SG4 run on CaMgY₂ (space group P4mm, #99), substitutional W impurity at the Ca site, substitution level 1/8 finished: density of states within about 0.4 eV of the Fermi level = 1.212 states/eV per atom
PBEsol run on FeAlGe (space group P4₂/mmc, #131) finished: bulk modulus = 148 GPa
r2SCAN run on TiCrAlC (space group P6̄m2, #187), (112̄0) surface, thickness t = 7.3 Å (remark: doubtful) finished: surface energy = 2.18 J/m²
r²SCAN+rVV10 run on Fe₃Co₄NiB₄ (space group Cm, #8), substitutional Mn impurity at the Fe site (next to 4 B, 5 Co, 3 Fe and 3 Ni), substitution level 1/9 finished: substitution energy = -0.46 eV